Within DFT (LDA), GaInSb₂ (space group P3m1) is found to have a minimum optical phonon frequency ω_min at the Γ point (imaginary modes negative) of 32.09 cm-1.

Within PET-OMAD-S (machine-learned potential), vacancy-ordered double perovskite Cs2SnCl6 (space group Fm-3m) (-1% biaxial strain in the (110) plane) is found to have a minimum optical phonon frequency ω_min at the Γ point (imaginary modes negative) of 44.28 cm-1.